DFT results

Task: estimate the DFT (r2SCAN) result for a Ga atom (bonded to 4 O; to 5 O without the defect; 2.39 Å from the defect) at an O vacancy (charge 0; the missing O was bonded to 3 Ga; nearest metals Ga at 1.7 Å, Ga at 1.9 Å, Ga at 2.4 Å, Ga at 2.8 Å and Zn at 3.3 Å) in InGaZnO4 quenched into the amorphous state at 3 K ps⁻¹ (remark: not checked against measurements; a learned potential made the glass; with the core hole its sign may differ).
Answer: ΔEB(Ga 1s, initial state) with respect to the pristine-film Ga average 0.43 eV and Ga 1s binding energy shift in the initial-state approximation, relative to the same atom without the defect 0.35 eV